Computed values

We ran r²SCAN+rVV10 on an O atom (in C3H9O4Si; bonded to 2 O) of the adsorbed product of the step O-SiMe2(OMe)* + O3 → O-SiMe(OMe)(OOOMe)* (earlier: SiMe2(OMe)2 binds at O-H and loses OMe as MeOH) on (101) face of alpha-cristobalite SiO2 carrying 4.9 hydroxyls per square nanometre as single silanols (at a coverage of 0.61/nm²) (remark: the product may have lower forms) and found that its shortest O–O bond length is 1.43 Å, its largest bonded O–O distance is 1.45 Å and its vertical position with respect to the top non-H surface atom prior to adsorption is 2.4 Å.